DFT-r2SCAN run on 2H-MoS2 (P63/mmc), Ti on Mo's site next to interstitial H, 2H polytype, at the measured lattice, charge -1, Cs symmetry, local vibrational mode: the highest of 3, mainly a stretch of S-H (remark: the structure may be metastable in r2SCAN) finished: change in harmonic wavenumber upon deuteration at the defect's H site = -714.2 1/cm, H/D wavenumber ratio in the harmonic approximation on deuteration of the defect = 1.393, isotopic shift of the harmonic frequency on replacing ³²S with ³⁴S at one site 1.35 Å from the H atom of the defect = -2.2 1/cm
DFT-r2SCAN run on alpha-gallium mononitride, Be_i–B_Ga center, charge +2, Cs symmetry, local vibrational mode: the 13th highest of 13, mostly of atoms other than the defect's B and Be, in a phonon gap (remark: its lab check passed, but had no case like this) finished: harmonic vibrational frequency shift on substituting ¹⁰B for the defect's ¹¹B = 1.0 1/cm
DFT-r2SCAN run on zincblende indium monophosphide (F-43m), H_i–B_In center, charge -1, C3v symmetry, local vibrational mode: the highest of 7 found about its light atoms, mainly a stretch of B-H (remark: the defect has a further local mode, which wasn't calculated) finished: change in harmonic wavenumber upon deuteration at the defect's H site = -637.1 1/cm, H/D wavenumber ratio in the harmonic approximation on deuteration of the defect = 1.361, harmonic vibrational frequency shift on substituting ¹⁰B for the defect's ¹¹B = 9.3 1/cm
DFT-r2SCAN run on rocksalt magnesium monoxide, H_i–Na_Mg center, charge 0, Cs symmetry, local vibrational mode: the 2nd highest of 3, a bend or wag of H across its bond to O finished: change in harmonic wavenumber upon deuteration at the defect's H site = -315.9 1/cm, H/D wavenumber ratio in the harmonic approximation on deuteration of the defect = 1.368
DFT-r2SCAN run on diamond-cubic germanium, O_Ge center, at the measured lattice, charge -1, C2v symmetry, local vibrational mode: the 2nd highest of 2 finished: ν_harm(¹⁸O) − ν_harm(¹⁶O) for isotopic substitution of the defect O = -6.0 1/cm
DFT-r2SCAN run on c-boron monoarsenide, H_i–As_B center, charge -1, C3v symmetry, local vibrational mode: the highest of 2, mainly a stretch of As-H finished: change in harmonic wavenumber upon deuteration at the defect's H site = -538.0 1/cm, H/D wavenumber ratio in the harmonic approximation on deuteration of the defect = 1.409
DFT-r2SCAN run on zinc-blende GaP (F-43m), vacancy of P next to interstitial H, charge 0, C2v symmetry, local vibrational mode: the highest of 3 (remark: the cell may be too small; may depend on the cell's size and k-points; rough, as the stretch pulls hard on its neighbours) finished: change in harmonic wavenumber upon deuteration at the defect's H site = -231.6 1/cm, H/D wavenumber ratio in the harmonic approximation on deuteration of the defect = 1.387
DFT-r2SCAN run on alpha-quartz GeO2 (P3121), Hf on Ge's site next to Si on Ge's site, charge 0, C1 symmetry, local vibrational mode: the highest of 9 (remark: its lab check passed, but had no case like this; may lie within the host's longitudinal optical band) finished: ²⁸Si→³⁰Si isotope shift of the harmonic frequency for the defect's Si atom = -9.0 1/cm, harmonic wavenumber shift Δν for ¹⁸O-for-¹⁶O substitution at one oxygen atom 1.62 Å from the defect's silicon = -8.2 1/cm